DFT results

We ran PBEsol ΔSCF on r2SCAN+rVV10 geometries on a surface Ru atom (bonded to H and 9 Ru; level with the adsorbate-free surface's top heavy atom; one of 3 alike) beside reacted HCl (split into Cl (on Ru) and H (on Ru)) on clean Ru(0001) surface (coverage 0.99 per nm²) (remark: other products may be lower) and found that its E$_B$(Ru 3d5/2) (E$_F$ = 0, calibrated to one experimental line) is 279.70 eV and its ruthenium 3d5/2 core-electron binding energy shift (ΔCEBE) from the same level in the substrate is -0.30 eV.

We ran RPBE ΔSCF on r2SCAN+rVV10 geometries on a surface Ru atom (bonded to H, 6 Al and 4 Ru, and to C of the adsorbate; 0.1 Å above the adsorbate-free surface's top heavy atom) beside reacted ZnEt2 (split into C2H5Zn (on Ru) and C2H5 (on Ru)) on bare RuAl (110) substrate (coverage 1.00 per nm²) (remark: its lab check passed, but had no case like this; its calibration, in a metal, may not carry over; other products may be lower) and found that its E$_B$(Ru 3d5/2) (E$_F$ = 0, calibrated to one experimental line) is 278.78 eV.